{"compound": "hexagonal LiO", "space_group": "P63/mmc", "system": "-1.5% biaxial strain in the (0001) plane", "method": "r2SCAN", "electron effective mass [electron masses]": 0.89}
{"compound": "ordered Sc0.625Al0.375N", "space_group": "P-6m2", "system": "P-6m2 order with 75% unlike pairs", "method": "r2SCAN", "lattice constant a [Å]": 3.597, "lattice constant c [Å]": 17.41, "density [g/cm³]": 3.555, "mean distance to the nearest neighbour [Å]": 2.077}
{"compound": "NaCuO2", "space_group": "Cmc21", "method": "PBE+D3", "remark": "doubtful: it includes the strain energy of another functional's geometry", "formation energy [eV per atom]": -0.96}
{"compound": "β-Y2Si2O7", "space_group": "C2/m", "system": "+1.5% uniaxial strain along [010]", "method": "r2SCAN+D3(BJ)", "lowest optical phonon at the zone centre (negative if imaginary) [cm⁻¹]": 108.5}
{"compound": "VSeTe", "space_group": "P-3m1", "system": "P-3m1 order with 25% unlike pairs", "method": "PET-OMat-S (machine-learned potential)", "remark": "doubtful: it includes the strain energy of another functional's geometry", "energy relative to the P-6m2 order with 30% unlike pairs [meV/atom]": -18.99}
{"compound": "fcc Ag", "method": "PBE", "elastic constant C44 [GPa]": 41.59, "Poisson's ratio (Hill average)": 0.363, "longitudinal speed of sound in a polycrystal [km/s]": 3.566, "transverse speed of sound in a polycrystal [km/s]": 1.655, "elastic Debye temperature [K]": 212.5, "experiment": "C44 = 46.1 GPa (fcc, 298 K), Poisson's ratio = 0.37 (fcc, annealed), longitudinal speed of sound = 3.65 km/s (isotropic), transverse speed of sound = 1.61 km/s (isotropic), Debye temperature = 225 K (fcc, bulk value)"}
{"compound": "SiO2", "space_group": "P6222", "system": "+1.5% uniaxial strain along [1-100], other dimensions held", "method": "PBE+D3(BJ)", "electron effective mass [electron masses]": 0.53, "experiment": "SiO2 (amorphous): electron mass = 0.5 m_e (film, tunnelling effective mass, thermally grown thin oxide, Fowler-Nordheim tunnelling)"}
{"compound": "SbAs", "space_group": "R3m", "system": "+4.5% shear strain between [11-20] and [0001]", "method": "SevenNet-l3i5 (machine-learned potential)", "energy relative to the unstrained cell [meV/atom]": 3.536, "shear stress [GPa]": 0.949}